| Crystal | Space group | System | Theory | Remark | Result |
|---|---|---|---|---|---|
| α-gallium(III) oxide | R-3c | point defect Pd_Ga | HSE06 hybrid DFT | - | full width at half maximum of the emission band at room temperature for hole capture at charge 0 0.70 eV |
| Mg adatom on a free-standing h-BN monolayer with a 21.8° 5-7 grain boundary with N-N bonds | - | adsorbed state reached from the upper face, periodic substrate layer of 96 atoms | HSE06+rVV10 on r2SCAN+rVV10 geometries | the cell has a second, opposite boundary | highest occupied molecular orbital (HOMO) energy with respect to the vacuum on the atom's side of the sheet -5.03 eV; lowest unoccupied molecular orbital (LUMO) energy with respect to the vacuum on the atom's side of the sheet -1.84 eV |
| amorphous HfO2 with 6.7 OH/nm² | - | reaction [C2H3O2]* + Hf(OtBu)4 → OtBu* + [C2H3O2]Hf(OtBu)3* (Hf(OtBu)4 = tetrakis(tert-butoxo)hafnium) at a full inhibitor layer of acetic acid (bound by AcOH + OH* → C2H3O2* + H2O; 6.7 per nm²), A = 1.19 nm² per cell | r2SCAN+rVV10 | not checked against measurements; one patch of a glass that a learned potential made; other bonds change too | reaction energy to the adsorbed products, relative to the separated reactants 0.79 eV |
| Si3N4 on Si(001) | - | mean line of the regular Si atoms inside the Si in a stack | PBEsol on HSE06 geometries | one small model of the interface; the frozen core made Si's shifts 12% too large in test molecules | standard deviation of per-atom Si 2p shifts in the initial-state approximation 0.13 eV |
| Mo at the Σ13 symmetric tilt grain boundary of hcp Ru with boundary plane (31-40) and tilt axis [0001] | - | 1 solute atom per 0.83 nm² | DFT (PBEsol) | only its sign in r2SCAN was checked against measurements | Rice-Wang embrittlement energy per solute atom, signed negative for embrittlers and positive for cohesion enhancers, solute not redistributed after cleavage 0.29 eV |
| amorphous SiO2 with 4.1 OH per nm² | - | bis(acetylacetonato)dicarbonylruthenium adsorbed on a full inhibitor layer of acetic acid (bound by AcOH + OH* → C2H3O2* + H2O; 3.4 per nm²), 1.45 nm² cell | transition-state theory on rev-vdW-DF2//r2SCAN+rVV10 | not checked against measurements; crowded by its periodic images; one patch of a glass that a learned potential made; the slab has a lower form; with estimated vibrations | Arrhenius activation energy Ea,des for desorption of the intact molecule, T = 250 °C 0.78 eV; lg(k_des/s⁻¹), molecular desorption, T = 150 °C 9.3; lg(k_des/s⁻¹), molecular desorption, T = 250 °C 11.2; lg(k_des/s⁻¹), molecular desorption, T = 350 °C 12.4 |
| α-aluminum oxide | R-3c | point defect Ca_Al, spin state with total moment 3 μB for defect charge +2 and 2 μB for defect charge +1 | HISS | the spin is unsure; such values missed their lab check | Eem for electron capture at q = +2 (vertical, if radiative) 6.83 eV; Franck-Condon photoionization energy for hole release from charge +2 2.61 eV |
| amorphous InGaZnO4 with 6.9 OH groups/nm² | - | surface O atom (bonded to Ga, and to Ta of the adsorbate; 0.3 Å above the adsorbate-free surface's top heavy atom) beside the adsorbed product of the step O-TaCl4* + H2O → O-TaCl3(OH)* + HCl (earlier: TaCl5 binds at O-H and loses Cl as HCl), at a coverage of 0.86/nm² | r2SCAN on r2SCAN+rVV10 geometries | one small patch, and a learned potential made the glass; the surface is metastable, as it has a lower form; the product may have lower forms | O Bader charge (ground state) -1.12 e; QTAIM charge of O in the presence of the core hole, including the hole's charge -0.69 e |
| non-crystalline Ga-Zn oxide of metal composition Ga:Zn = 1:2 | - | 12 O atoms (those within 4 Å of the defect) at an O vacancy holding one H (charge -1; as H on metal; the missing O was bonded to 2 Ga and 1 Zn; nearest metals Ga at 1.6 Å, Ga at 1.7 Å, Zn at 2.1 Å, Zn at 2.6 Å and Zn at 3.5 Å) | r2SCAN meta-GGA | not checked against measurements; a learned potential made the glass; metals trap two of the electrons, and in HSE06 such forms are almost never as stable as charge +1; without the cell's charged background, about 0.2 eV higher per unit of positive charge | average defect-induced change in the initial-state O 1s binding energy of the same atoms -0.12 eV |
| CH2CHCHC/Mo(110) | - | - | rev-vdW-DF2 | this method missed its lab check | reaction energy of formation from gaseous CH4 and gaseous H2 2.52 eV |
| neutral P atom interacting with a neutral Ba atom in vacuum | - | energy: CM frame, scattering: classical, potential: repulsive part, state: lowest found | scalar-relativistic CCSD(T) | not checked against measurements; less sure, as one determinant describes the pair poorly | diffusion cross-section Q⁽¹⁾ at E = 100 eV 4.77 Å²; diffusion cross-section Q⁽¹⁾ at E = 300 eV 2.78 Å² |
| C on the Si site at the (110) twin boundary in MnP-type NiSi | - | 2.94 at/nm² of solute | r2SCAN + Landauer transport | this method missed its lab check on pure metals' clean boundaries | change in specific resistance relative to the clean grain boundary 0.77 fΩ m²; AR 1.94 fΩ m²; average electron reflection coefficient 54.0 %; specific Landauer conductance (per unit area) 0.2785 ×10¹⁵ S/m² |
| TiN(001)/a-HfO2/TiN(001) MIM structure with 5.2 added oxygen atoms per nm² | - | Hf atom (bonded to 7 O at 2.04 to 2.35 Å; 2.8 Å from the defect's centre; 3.5 Å into the amorphous HfO2 from the electrode's outer plane) at H on O's site (2.6 Å into the amorphous HfO2 from the electrode's outer plane) in a stack | LAK ΔSCF on r2SCAN geometries | atoms' shifts narrowly missed their lab check; one small model of the interface; the stack has a lower, rebuilt form; atoms move off their sites; a final state screened by an electron from the metal, up to 1 eV under the poorly screened one; the frozen core made Hf's shifts 21% too large in test molecules | Hf 4f binding energy shift with respect to the same atom without the defect -0.10 eV |
| Al(CH3)Cl2 adsorbed on the Al-terminated Al3Ti(110) surface | - | - | detailed balance with unit sticking on rev-vdW-DF2 | this method missed its lab check on binding energies | log10(kd/s⁻¹) for desorption at 200 °C -1.2; log10(kd/s⁻¹) for desorption at 300 °C 1.9; log10(kd/s⁻¹) for desorption at 400 °C 4.1 |
| Au2 cluster on H-terminated Si(111) (one H per top Si atom) | - | lowest-energy structure found, surface reactions included | HSE06+D3(BJ)//r2SCAN+rVV10 | the same calculation in r2SCAN+rVV10 missed its lab check; it reacts with the surface, and a lower structure may well be missing | average adatom–adatom binding energy per atom of the cluster, isolated-adatom reference (positive = attractive) 1.49 eV; binding energy per atom relative to free atoms (positive = bound) 2.39 eV |
| bulk solid phase of CoCl2 | R-3m | etch reaction CoCl2(s) + 2 Hhfac(g) → Co(hfac)2(g) + 2 HCl(g) | rev-vdW-DF2//r2SCAN+rVV10 | only r2SCAN+rVV10 has a lab check's verdict; another spin state is close in energy | net reaction energy per atom removed 1.28 eV |
| single Cl atom inserted into amorphous Ta4N5 | - | in one cell, at the highest saddle of the easiest endless path, with nearby atoms Ta 2.47, N 2.53, N 2.55, Ta 2.55, N 2.58, Ta 2.60, Ta 2.78, N 2.81, Ta 2.81, Ta 2.96 Å away, without zero-point energy | RPBE on rescaled r2SCAN geometries | not checked against measurements; an unconverged hop may be higher; for H in metallic glasses such barriers are mostly above the measured ones; a learned potential made the glass | permeability activation energy EΦ per atom referenced to Cl2(g) 3.23 eV |
| aqueous-phase ligand substitution ([NbO(OH)4(H2O)]⁻ + Cl⁻ + H⁺ ⇄ [NbOCl(OH)3(H2O)]⁻ + H2O) | - | - | LC-ωPBE-D3(BJ)/SMD//B3LYP-D4 with no outer waters and a literature proton hydration energy | not checked against measurements, and ωB97M-V/SMD's mean absolute error on binding constants is 8.1 log units | log K at 25 °C 13.2 |
| gaseous GaCl(NEt2) | - | name: chloro(diethylamido)gallium | PBE0-D3(BJ)//ωB97X-D3(BJ) | not checked against measurements; the ion is at best metastable | first adiabatic ionization energy 6.69 eV |
| zinc-blende ZnSe | F-43m | point defect Zr_Zn | HSE06 hybrid DFT | less sure for a partly filled d or f shell; the host's gap may be too narrow | charge-state transition level (1+/2+) referenced to the VBM 1.30 eV; charge-state transition level (1+/2+) under the CBM 1.12 eV; charge-state transition level (0/1+) referenced to the VBM 2.22 eV; charge-state transition level (0/1+) under the CBM 0.20 eV |
| amorphous InGaZnO_x (In/Ga/Zn molar ratio 4/1/1) | - | O atom (bonded to 3 In at 2.07 to 2.10 Å), quenched sample no. 1, free of defects | r2SCAN meta-GGA | such values missed their lab check; a learned potential made the glass | ¹⁷O QCC (C_Q) 5.46 MHz; electric-field-gradient (EFG) asymmetry η 0.17 |
| dissociative electron ionisation of an isolated PS2 molecule into PS⁺, atomic sulfur and 2 outgoing electrons | - | - | B2GP-PLYP-D3(BJ)//ωB97X-D3(BJ) | not checked against measurements | minimum energy thermochemically required for the reaction at 0 K 11.04 eV |
| a-InGaZnO (In:Ga:Zn = 1:2:1) with one O atom replaced by F | - | original O-site coordination: Ga, Zn and In at 1.84, 1.92 and 2.10 Å, respectively | r2SCAN meta-GGA | a learned potential made the glass; not checked against measurements; one site in one model | ΔE for filling V_O with ½F2 (q = 0 → +1, EF = E_CBM, negative if favorable) -4.82 eV; ΔE for filling V_O with ½F2 (q = +2 → +1, EF = E_CBM, negative if favorable) -4.54 eV |
| shorted VN/PbTiO3/VN ferroelectric capacitor (tetragonal P4mm film, all layers (001)-oriented) | - | 17 cation planes thick, ending in PbO, rock-salt VN strained to fit the film, abrupt single-domain model | PBEsol with a finer k-mesh on r2SCAN+rVV10 geometries | the same calculation in HSE06 missed its lab check; the electrode is strained by up to 5.3%; carriers spilled into the film in r2SCAN+rVV10, so barriers and fields reflect a pinned band edge, not the interface | n-type Schottky barrier with polarisation pointing away from the interface -0.06 eV; n-type Schottky barrier with polarisation pointing towards the interface 0.01 eV; hole barrier height for polarization directed away from the interface 1.77 eV; EF − EV at the interface that the polarisation points towards 1.70 eV |